First-principles data

## Cu$_{3}$GaSn$_{4}$Sr$_{2}$ (P$\bar{4}$m2)
DFT (r2SCAN) results
mass density: 6.647 g/cm³
nearest-neighbor distance averaged over all atoms: 2.803 angstrom
unit cell dimension a: 4.506 angstrom
unit-cell parameter c: 11.20 angstrom
average distance from the Cu site to the atoms in its nearest-neighbour shell: 2.690 angstrom

## F$_{6}$Mo (Im$\bar{3}$m), under 6 GPa
GW (G0W0@HSE06) results
calculated electronic band gap: 8.65 eV

## AlMo$_{3}$Pt$_{12}$ (P4/mmm), cell parameters taken from Cr$_{3}$Pt$_{12}$Al
optB88-vdW results
average DOS within approximately ±0.4 eV of the Fermi level: 0.946 states/eV per atom
degree of spin polarisation around E$_{F}$: 11.95 %
largest single-site spin moment (m$_{max}$): 1.295 μB

## AgAs$_{2}$Au$_{2}$FrK$_{2}$ (C2/m)
DFT-PBEsol results
mean atomic volume: 28.3 Å^3/atom